r2SCAN-D4//PBE0-D3(BJ) run on gas-phase reaction Rh(tfac)3 + H2 → RhH(tfac)2 + Htfac, tfac: trifluoroacetylacetonato (remark: not checked against measurements; oxidative addition wasn't searched) finished: HTS − ΣH(separated reactants) at 298 K, one step = 152.0 kJ/mol
PBE0-D3(BJ) run on the gas-phase reaction SiMeCl3 + H2O → SiCl3(OH) + CH4 (remark: not checked against measurements; the barrier from the reactants' complex may be much higher) finished: HTS − ΣH(separated reactants) at 298 K, one step = 176.5 kJ/mol, ΔS‡ (298 K, 1 bar), one step, relative to separated reactants = -149 J/(mol K)